Zr3CuAu5Al3 in Imm2, No. 44 was studied in HSEsol+SOC, where its average volume per atom equals 17.0 Å3/atom.
Mg3CdO4 in Pmmm, No. 47 was studied in r2SCAN-L, where its average volume per atom equals 10.4 Å3/atom.
Within vdW-DF3-opt1, LiAg2NbS4 in P-42m, No. 111 is found to have an average volume per atom of 26.0 Å3/atom.
Within PBEsol, Ca2IrPtZn in Cm is found to have an average volume per atom of 20.1 Å3/atom.
Within N12, Mg2ZnC3N6 in C2/m, No. 12 (P = 16 GPa) is found to have an average volume per atom of 9.1 Å3/atom.
Cs2TlCl3 in Immm, No. 71 (+1.5% biaxial strain parallel to (001)) was studied in PBEsol, where its average volume per atom equals 38.2 Å3/atom.
Within PBEsol, In3AsS3 in Cm, No. 8 is found to have an average volume per atom of 27.5 Å3/atom.
Within PBEsol, In4AlN5 in Imm2, No. 44 (+1.2% [010] uniaxial strain) is found to have an average volume per atom of 14.4 Å3/atom.
TiFeIrGa in F-43m was studied in PBEsol, where its average volume per atom equals 13.0 Å3/atom.
Within AM05, TiAl3-type Pd3In in I4/mmm (at 5 GPa) is found to have an average volume per atom of 15.2 Å3/atom.
MgGaAl in I4mm, No. 107 was studied in PET-MAD-S 1.6 (machine-learned potential), where its average volume per atom equals 18.0 Å3/atom.
CsBiS2 in R-3m, No. 166 was studied in BLYP, where its average volume per atom equals 33.3 Å3/atom.
Within rigid-ion Morse (force field), ZnTiO3 in Cmc21 (+1.5% uniaxial strain along [010]) (remark: doubtful: it relaxed to a cell whose proportions differ from the given one's by over 8%) is found to have an average volume per atom of 10.3 Å3/atom.
Within CHGNet 0.3.0+D3(BJ) (machine-learned potential), Sr2CoZnO2Se2 in P3m1, No. 156 (-1.5% [11-20] uniaxial strain) (remark: not the ground state) is found to have an average volume per atom of 20.0 Å3/atom.
Within r2SCAN+rVV10, SrNiSO6 in P312, No. 149 is found to have an average volume per atom of 11.3 Å3/atom.
Within r2SCAN, ScAgSi in P-6m2 is found to have an average volume per atom of 17.5 Å3/atom.